Calculated properties

Calculations on Ti2LiO4 (space group C2/m) with r²SCAN yield a largest atomic magnetic moment of 0.23 μB, a magnetisation μ0M of 0.00 T and a magnetic energy difference ΔE = E_other − EFM (lowest-energy other order) of -14 meV per magnetic atom. With HSE06, we obtain for cuspidine-type Ga2Gd4O9 a calculated minimum direct band gap of 5.23 eV and a calculated Eg^SOC of 5.21 eV. With r²SCAN, we obtain for the (10-14) surface of Ag15Sr2Na2 (space group R-3m) a surface energy of 0.8 J/m2. Calculations on Fe2LaSr2O7 (space group I4/mmm) with r2SCAN+U (remark: the magnetic order is undecided) yield a largest atomic magnetic moment of 3.73 μB, a magnetisation μ0M of 0.69 T, an absolute spin polarisation at the Fermi level of 100 % and a magnetic energy difference ΔE = E_other − EFM (lowest-energy other order) of 0.0 meV per magnetic atom. Calculations on AlTa3C2 (space group P6_3/mmc) with r2SCAN, with independent particles yield an optical constant k of the film at 365 nm of 2.89 and a thin-film refractive index (n) at λ = 365 nm of 2.88. Calculations on IrZr (space group Cmcm) with r²SCAN yield a theoretical density of 12.87 g/cc, a decomposition energy ΔEd (compound minus competing phases) of -135 meV/atom and a DOS at the Fermi level of 0.33 per eV per atom. With r²SCAN, we obtain for Cu3MgSc2 (space group P-3m1) a ρ(300 K) for 8 nm × 8 nm wire (r2SCAN, SOC-corrected where applicable) of 48.4 μΩ-cm, a Drude relaxation time at 300 K (r2SCAN, with any spin-orbit correction) of 10.1 fs, a ρph(77 K) from Ziman's formula (r2SCAN, with any SOC correction) of 5.45 μΩ-cm, a r2SCAN plasma energy including any spin-orbit correction of 3.99 eV, a phonon-limited TCR at 300 K of 0.356 % per K and a maximum-to-minimum directional resistivity ratio from r2SCAN with any spin-orbit coupling correction of 1.04. With r²SCAN, we obtain for the (001) surface of Nb2Cr2C3 (space group Cmcm) a WF of 3.8 eV. Calculations on Zr4Co2In4Sn (space group P2/m) with r²SCAN yield a mean atomic volume of 20 Å³ per atom. Calculations on Zr5SrO11 (space group P2_1/c) with r2SCANh yield a formation energy from the elements of -3.6 eV atom⁻¹. Calculations on Al2Mg2Se5 (space group P-3m1) (bands: hse06, direction: fastest, kelvin: 300, field: 100, length: 50, height: 0.59) with ensemble Monte Carlo (on r2SCAN's valleys corrected by HSE06, with an input set by hand) (remark: with an input chosen by hand) yield a maximum electron drift velocity of 1.81 10⁷ cm/s, a field E at which electron vd reaches 90% of v_max of 66 kV/cm, a threshold field Eth for peak electron velocity of 93 kV/cm, a relative decrease in electron velocity between the peak-velocity field and twice that field of 21 %, a drift velocity of electrons in an electric field of 100 kV/cm of 1.80 10⁷ cm/s and a mean electron energy ⟨E⟩ (F = 100 kV/cm) of 0.267 eV. With HSE06, we obtain for CaY2O4 (space group Fd-3m) a calculated minimum direct band gap of 5.93 eV. With r2SCAN+rVV10, we obtain for Sn2Ba3 (space group P4_32_12) a κph,a (300 K, r2SCAN BTE) of 0.85 W m-1 K-1, a phonon thermal conductivity along b at 300 K from r²SCAN Boltzmann transport calculations of 0.85 W m-1 K-1, a lattice thermal conductivity κL in the c direction at 300 K from the phonon BTE with the r2SCAN functional of 0.82 W m-1 K-1, a phonon mean free path at 50% cumulative lattice thermal conductivity at 300 K (BTE, r2SCAN) of 20.6 nm, a mean κ_lat at 300 K with no phonon–isotope scattering (r2SCAN phonon BTE) of 0.84 W m-1 K-1 and a four-phonon scattering rate of heat-carrying phonons normalized to their total rate at 300 K (Boltzmann equation, r2SCAN functional) of 6.3 %. Calculations on orthorhombic tellurium hexafluoride with r2SCAN+rVV10 yield a net spin moment of 0.0 μ_B/atom. With r²SCAN, we obtain for B11 TiAg (space group P4/nmm) a r2SCAN electron-phonon resistivity at 300 K in the lowest-resistivity direction, including any SOC correction of 8.90 μΩ-cm. Calculations on In2Ag2Te3Se (space group C2) with r²SCAN yield a formation energy from the elements of -0.4 eV atom⁻¹. Calculations on Cd2Pt3 (space group P4/m) with phonons alone in r2SCAN, at 300 K yield a r2SCAN electron mean free path at 300 K of 12.9 nm. With a learned potential, harmonic, on a structure that the potential relaxed and DFT didn't, we obtain for AlAuSiO4 (space group R3c) a frequency of the softest zone-centre optic mode with a machine-learning interatomic potential (negative when imaginary) of 34 cm⁻¹, a highest Γ-point phonon frequency without LO-TO splitting (machine-learning potential) of 1137 cm⁻¹, a lowest phonon frequency at cell-doubling wavevectors from a machine-learning potential (negative if imaginary) of 29 cm⁻¹, a most negative phonon frequency (MLIP, 0 if no imaginary modes) of 0 cm⁻¹, a highest phonon frequency from a machine-learned interatomic potential of 1144 cm⁻¹ and a MLIP-predicted mean phonon wavenumber of 454 cm⁻¹. With r2SCAN+U, we obtain for WGaSr3O7 (space group I4mm) a bulk modulus of 132 GPa. With r²SCAN, we obtain for the (100) surface of AlCo6Fe5 (space group I4/mmm) a surface energy of 2.7 J/m2. Calculations on Sr3GaGe3 (space group C2/m) with r²SCAN yield a calculated bandgap energy of 0.0 eV. Calculations on PtHo2Br2 (space group R-3m) with r²SCAN (remark: only rough, in a semimetal) yield a second-highest principal plasma energy divided by the highest of 1. With Boltzmann equation in the hybrid HSE06, we obtain for HgCu2GeTe2S2 (space group C2) (temperature: 300) an orientationally averaged κph at T = 300 K from the BTE with HSE06 force constants of 1.63 W m-1 K-1, a κL along the lowest-κ direction at 300 K (HSE06, BTE) of 1.42 W m-1 K-1, a highest-to-lowest directional ratio of lattice thermal conductivity κl at 300 K obtained by solving the BTE with HSE06 of 1.31, an average phonon broadening relative to mode frequency at 300 K from the BTE with the HSE06 hybrid functional of 3.17 % and a relative coherence contribution to the lattice thermal conductivity at 300 K (BTE, HSE06) of 4.83 %. With Boltzmann equation in PET-MAD, on a structure that the potential relaxed and DFT didn't, we obtain for Sn5Te6 (space group C2/m) (temperature: 300) (remark: without scattering by electrons; metallic, and in good metals electrons carry most of the heat; the lattice part leaves out scattering by electrons, so may be too high) a directionally averaged lattice contribution to the thermal conductivity at 300 K (MLFF + BTE) of 1.19 W m-1 K-1, a largest principal value of the lattice thermal conductivity tensor at 300 K (machine learning interatomic potential, phonon BTE) of 1.50 W m-1 K-1, a lowest principal lattice thermal conductivity (LTC) at 300 K from a phonon BTE calculation with a machine learning potential (MLP) of 1.00 W m-1 K-1, a κph anisotropy ratio (max/min, 300 K, MLFF + BTE) of 1.51, an orientation-averaged phonon thermal conductivity at 300 K excluding phonon-isotope scattering (BTE with MLIP force constants) of 1.20 W m-1 K-1 and an a-axis lattice thermal conductivity at 300 K (BTE, machine-learned potential) of 1.25 W m-1 K-1.